Calculated properties

According to DD-r2SCAN, a vacant silicon site (VSi) in HfSiO4 (hafnium silicate) (I41/amd) (ground-state structure at each charge state q) (remark: the same atoms are lower as another defect; the supercell may bias an open shell's anisotropy; not checked against measurements) has a dE_f/dε for biaxial strain in the (001) plane, tension positive, q = 0 of -108 meV/%, a strain derivative of the defect formation energy for uniaxial stress along [100] (tensile strain positive), charge state 0, minimum over defect orientations of -62 meV/% and a highest slope of formation energy vs. tensile strain among defect orientations, uniaxial stress along [100], charge 0 of -40 meV/%.

At the PBE0-D3(BJ)/SMD//B3LYP-D4 level, Si–H oxidation in SiH(SiH3)2–H (Si model cluster) by HO2⁻(aq) (no further explicit waters, etchant at 1 mol/L) (remark: this method missed its lab check; with so few waters the separated reactants lie too high, so the etchant seems too reactive) shows a reactant-complex free energy at 25 °C, referenced to the free reactants of 24.4 kJ/mol and a G(product complex) − G(separated reactants) at 25 °C of -424.3 kJ/mol.

At the ωB97M-V/SMD//B3LYP-D4 with 12 explicit outer waters level, the dissociation C5H8O2 ⇌ C5H7O2⁻ + H⁺ in water (ligand, in any protonation state: acetylacetonate) (remark: the method's mean absolute error on like measurements is 1.1 log units) shows a negative base-10 logarithm of the acid dissociation constant at 25 °C of 9.4 and a ΔrG° at 25 °C of 53.5 kJ/mol.

According to rev-vdW-DF2, B in place of one Si atom 5.1 Å below the Si-terminated C49-TiSi2(021) surface (axes a < c < b) (remark: the real surface would probably be partly covered by its own adatoms) has a height of B relative to the top atomic plane of the clean surface of -5.11 Å, a B offset from the lattice site of 0.03 Å, a shortest B–Si distance of 2.31 Å, a shortest B–Ti distance of 2.62 Å, a partial charge on B from Bader analysis of -0.84 e and a Δr_max (host atoms) of 0.22 Å.

According to r2SCAN+rVV10, isolated Ag_ad on H:Si(100)-(2×1) (one Si–H bond per dimer atom) (unreacted with the surface) (remark: this method missed its lab check) has an adsorption energy relative to the isolated gas-phase atom (positive = exothermic) of 1.20 eV.

According to r²SCAN, a Ga atom (with a share of the trapped electrons; neighbours O at 1.87, 1.89 and 1.94 Å; nearest metal Ga at 2.48 Å; 1.52 Å from the defect) at an O vacancy holding one H (charge -1; as H on metal; the missing O was bonded to 1 In and 2 Ga; nearest metals Ga at 1.5 Å, Ga at 1.7 Å, In at 2.7 Å, Zn at 3.1 Å and In at 3.5 Å) in a-InGaZnO (In:Ga:Zn = 1:3:2) (remark: a learned potential made the glass; metals trap two of the electrons, and in HSE06 such forms are almost never as stable as charge +1) has a ns(defect) − ns(no defect) within the same atom's sphere of 0.09.

According to DD-r2SCAN, substitutional manganese on the germanium site (MnGe) in tetragonal germanium dioxide (ground-state structure at each charge state q) (remark: the supercell may bias an open shell's anisotropy; not checked against measurements) has a dE_f/dε_∥ ((001) biaxial strain, tension positive, charge state -1, EF = E_VBM) of -165 meV/% and a first derivative of the defect formation energy with respect to tensile strain, [100] uniaxial stress, q = -1, Fermi level pinned at the top of the valence band of -43 meV/%.

According to PBE0-D3(BJ) on r2SCAN+rVV10 geometries, one H2 molecule in amorphous SiO2 (densified) (remark: not checked against measurements; the glass is a bond-switching model) has a median over 5 cells of the minimum solution energy (relative to the free gas, negative if bound) of -0.11 eV.